Computed values

| formula | symmetry | method | reflectance at 589 nm [%] | index of refraction at 589 nm | optical extinction coefficient at a wavelength of 589 nm | index of refraction at 193 nm | optical extinction coefficient at a wavelength of 193 nm |
|---|---|---|---|---|---|---|---|
| InLuSr2Te4 | P2/m, monoclinic | PBEsol | 34.73 | 3.661 | 0.843 | 1.000 | 2.027 |